First-principles data

isolated Ar⁰–Se⁰ atom pair, lowest electronic state found, relative to the separated-atom limit
functional: scalar-relativistic PBE0
remark: not checked against measurements
interaction energy (1.1 Å apart): 75.79 eV
interaction energy (1.2 Å apart): 49.58 eV
interaction energy (1.3 Å apart): 32.33 eV
interaction energy (1.4 Å apart): 21.08 eV
interaction energy (1.5 Å apart): 13.80 eV
interaction energy (1.6 Å apart): 9.091 eV